Simulation summary

alpha-quartz SiO2 in P3_221, Hf(Si)-N(O) complex, in its lowest form at each charge by DD-r2SCAN (remark: depends on the cell's size; its two charges lie on unlike sites or axes; not checked against measurements) => pressure coefficient of the transition level's height above the valence band (+2/+1) 101 meV/GPa, pressure coefficient of the transition level's depth below the conduction band (+2/+1) 28 meV/GPa
rhombohedral LaAlO3 in R-3c, Mg(Al)-V(Al) complex, in its lowest form at each charge by HSE (remark: rough, as the host's stress is far from linear; the pair may not be bound; not checked against measurements) => pressure coefficient of the transition level's height above the valence band (-2/-4) 15 meV/GPa, pressure coefficient of the transition level's depth below the conduction band (-2/-4) -24 meV/GPa
cubic Y2O3 in Ia-3, N on O's site next to N on O's site, in its lowest form at each charge by HSE (remark: depends on the cell's size; an unsure charge correction; its two charges lie on unlike sites or axes; not checked against measurements) => pressure coefficient of the transition level's height above the valence band (+4/+3) -19 meV/GPa, pressure coefficient of the transition level's depth below the conduction band (+4/+3) 48 meV/GPa